PET-MAD-S 1.6 (machine-learned potential) predicts that magnesium orthosilicate (Mg<sub>2</sub>SiO<sub>4</sub>) in Fd-3m ((001) plane strained biaxially by -1.6%) has a strain energy of 5.809 meV per atom and a mean biaxial stress (tension positive) of -6.461 GPa.
LDA gives marcasite-type iron diselenide in Pnnm (uniaxial strain ∥ [001]: -2%) a strain energy of 4.783 meV per atom and a uniaxial stress (tension positive) of -4.775 GPa.
PET-OMAD-S+D3(BJ) (machine-learned potential) predicts that C in Fd-3m (+2% biaxial strain in the (001) plane) has a strain energy of 14.53 meV per atom and a mean biaxial stress (tension positive) of 20.80 GPa.
PBEsol predicts that B2AsSb in P-4m2 (+3.6% biaxial strain in the (001) plane, other dimensions held) has a strain energy of 33.68 meV per atom and a mean biaxial stress (tension positive) of 8.875 GPa.
PBEsol predicts that cubic sodium sulphide (ε<sub>biax</sub> = +2% in the (001) plane, all other strains zero) has a strain energy of 3.435 meV per atom and a mean biaxial stress (tension positive) of 1.337 GPa.
r2SCAN+rVV10 predicts that sodium azide (NaN<sub>3</sub>) in R-3m ((0001) plane strained biaxially by +1.6%) has a strain energy of 0.954 meV per atom and a mean biaxial stress (tension positive) of 0.703 GPa.
PBEsol gives rutile GeO2 in P42/mnm (+4.5% biaxial strain in the (100) plane, other dimensions held) a strain energy of 61.88 meV per atom and a mean biaxial stress (tension positive) of 21.25 GPa.
PET-OMat-S (machine-learned potential) gives tetragonal lanthanum dicarbide in I4/mmm (ε<sub>biax</sub> = +2.4% in the (001) plane, all other strains zero) a strain energy of 11.21 meV per atom and a mean biaxial stress (tension positive) of 4.048 GPa.
r²SCAN gives B1 lithium chloride ((110) plane strained biaxially by +3%) (remark: doubtful) a strain energy of 7.376 meV per atom.
vdW-DF predicts that cubic barium fluoride (uniaxial strain ∥ [001]: -1.2%) has a strain energy of 0.726 meV per atom and a uniaxial stress (tension positive) of -0.947 GPa.
PBE predicts that AlSb in F-43m (+3% uniaxial strain along [110]) has a strain energy of 6.062 meV per atom and a uniaxial stress (tension positive) of 2.131 GPa.
GFN1-xTB (tight binding) predicts that fcc platinum (uniaxial strain ∥ [110]: +3%) has a strain energy of -4.833 meV per atom and a uniaxial stress (tension positive) of -1.497 GPa.
optB88-vdW gives GaAlN2 in P3m1 (+2.4% biaxial strain in the (0001) plane) a strain energy of 16.64 meV per atom and a mean biaxial stress (tension positive) of 9.324 GPa.
RPBE predicts that HfPtSi in F-43m (-1.5% biaxial strain in the (111) plane) has a strain energy of 7.777 meV per atom and a mean biaxial stress (tension positive) of -4.331 GPa.
PET-OMAD-S (machine-learned potential) predicts that L12 YPt<sub>3</sub> in Pm-3m ((001) plane strained biaxially by +2%) has a strain energy of 9.138 meV per atom and a mean biaxial stress (tension positive) of 4.258 GPa.
PET-MAD-S 1.6 (machine-learned potential) gives PdTe2 in P-3m1 (+1.2% biaxial strain in the (0001) plane) a strain energy of 2.371 meV per atom and a mean biaxial stress (tension positive) of 1.240 GPa.
PBEsol gives zinc-blende AlAs in F-43m (+1.5% biaxial strain in the (110) plane, other dimensions held) a strain energy of 5.368 meV per atom and a mean biaxial stress (tension positive) of 2.465 GPa.
PET-MAD-S 1.6 (machine-learned potential) gives L1₁-ordered PtCu ((0001) plane strained biaxially by +2%) a strain energy of 10.88 meV per atom and a mean biaxial stress (tension positive) of 6.119 GPa.
r²SCAN gives B<sub>2</sub>NP in P-4m2 (uniaxial strain ∥ [001]: +3%) a strain energy of 11.36 meV per atom and a uniaxial stress (tension positive) of 14.30 GPa.
PET-OMAD-S (machine-learned potential) gives InGaN<sub>2</sub> in R3m (uniaxial strain ∥ [0001]: +0.5%) a strain energy of 0.283 meV per atom and a uniaxial stress (tension positive) of 1.330 GPa.
PBE+D3(BJ) predicts that antifluorite sodium selenide ((111) plane strained biaxially by +0.5%) has a strain energy of 0.021 meV per atom and a mean biaxial stress (tension positive) of 0.271 GPa.
optB88-vdW predicts that AlBAs<sub>2</sub> in P-4m2 (uniaxial strain ∥ [100]: -0.5%) has a strain energy of 0.230 meV per atom and a uniaxial stress (tension positive) of -0.794 GPa.
Tersoff (force field) predicts that zinc-blende ZnO ((001) plane strained biaxially by -0.75%) has a strain energy of 0.762 meV per atom and a mean biaxial stress (tension positive) of -1.439 GPa.
GFN1-xTB (tight binding) gives 2H-silicon carbide ((0001) plane strained biaxially by +3%) a strain energy of 29.40 meV per atom and a mean biaxial stress (tension positive) of 13.18 GPa.
GFN1-xTB (tight binding) gives wurtzite indium nitride (uniaxial strain ∥ [0001]: +1%) a strain energy of 0.538 meV per atom and a uniaxial stress (tension positive) of 0.985 GPa.
GFN1-xTB (tight binding) predicts that SiSn in P-6m2 ((0001) plane strained biaxially by +0.75%) has a strain energy of 1.133 meV per atom and a mean biaxial stress (tension positive) of 0.885 GPa.
Tersoff (force field) gives Ge<sub>2</sub>Si in I4<sub>1</sub>/amd ((001) plane strained biaxially by +2%) a strain energy of 8.052 meV per atom and a mean biaxial stress (tension positive) of 2.898 GPa.
EAM (force field) predicts that D022 titanium trialuminide (uniaxial strain ∥ [001]: +1.6%) (remark: doubtful: it relaxed to a cell whose proportions differ from the given one's by over 8%) has a strain energy of 1.078 meV per atom and a uniaxial stress (tension positive) of 1.308 GPa.
LDA predicts that Sn2GeSi in P-4m2 (+2% uniaxial strain along [001]) has a strain energy of 2.570 meV per atom and a uniaxial stress (tension positive) of 1.578 GPa.
WC gives hexagonal diamond silicon ((10-10) plane strained biaxially by -3%) a strain energy of 24.63 meV per atom and a mean biaxial stress (tension positive) of -6.627 GPa.
PET-OMAD-S (machine-learned potential) gives cubic strontium fluoride ((110) plane strained biaxially by +0.75%) a strain energy of 0.717 meV per atom and a mean biaxial stress (tension positive) of 0.943 GPa.
PET-OMAD-S (machine-learned potential) predicts that Mg3NF3 in Pm-3m (+2.4% biaxial strain in the (111) plane) has a strain energy of 9.477 meV per atom and a mean biaxial stress (tension positive) of 5.815 GPa.